Simulation summary

[r²SCAN+U] Lu₂MnO₄ (Pbca): heat of formation = -3.3 eV/atom